Computed values

Within r²SCAN+rVV10, kesterite Cu2ZnGeSe4 is found to have an effective hole mass m_h* along the direction of largest mass of 0.64 m0, a vertical energy spacing from the valence band edge to the next band below of 0.08 eV, a smallest splitting between the lowest and next conduction bands near the conduction band minimum of 1.44 eV, a smallest separation ΔE_min to the next band for near-edge hole states of 0.00 eV and a max(⟨m_e*⟩, ⟨m_h*⟩) of 0.58 m0.

TlBCl4 [I41/a] was studied in r2SCAN meta-GGA, where its calculated electronic band gap equals 4.59 eV.

Within PBE, from the Fermi surface, SrAg2Bi2 [P4/nmm] is found to have an average plasma frequency ω_p of 3.85 eV.

Within DFT (PBEsol), ZnCrF6 [R-3] is found to have a magnetization M of 0.25 μB per atom.

Ca3Ga2N4 [C2/c] was studied in r2SCAN meta-GGA, where its E_form equals -0.93 eV per atom.

Within rev-vdW-DF2, SnP2Se6 [R3] is found to have an E_form of -0.14 eV per atom.

Within r2SCAN meta-GGA, Na2CdSiO4 [Pmn21] is found to have a total (electronic + ionic) dielectric constant of 5.8.

Hg3I [Cmmm] was studied in r²SCAN+rVV10, where its ρ_calc equals 9.79 g/cm^3, its energy relative to competing phases equals 63 meV/atom, its cohesive energy (E_coh) equals 1.00 eV per atom and its total density of states (TDOS) at E_F equals 0.19 per eV per atom.

Within r2SCAN meta-GGA, W3SiP2 [P-62m] is found to have a ρ(300 K) of 18.1 μΩ·cm.

ThFe4P12 [Im-3] was studied in r2SCAN meta-GGA, where its compression modulus equals 171 GPa.

Within r²SCAN+D4, SbNF8 [P1] is found to have a cell volume per atom of 14.3 Å³ per atom.

Within r²SCAN+rVV10, La2H3 [P-3m1] is found to have a ρ_calc of 5.70 g/cm^3, an energy relative to competing phases of 93 meV/atom, a cohesive energy (E_coh) of 3.68 eV per atom and a total density of states (TDOS) at E_F of 0.48 per eV per atom.